DFT results

| crystal | system | functional | remark | net spin on the atom (in its Voronoi cell) [electrons] | net p spin on the atom (in its PAW sphere) [electrons] |
|---|---|---|---|---|---|
| m-hafnium(IV) oxide | complex formed by fluorine at the oxygen position and niobium at the hafnium position, charge -1, spin 1/2, on the O site with 3 Hf at a mean 2.08 Å, about C1 symmetry, nucleus: F with 2 Hf at 2.09 to 2.22 Å and 1 Nb at 2.24 Å, part of the defect, 2.24 Å from the atom with the most spin | HSE06 | this charge is never the stable one | 0.015 | 0.001 |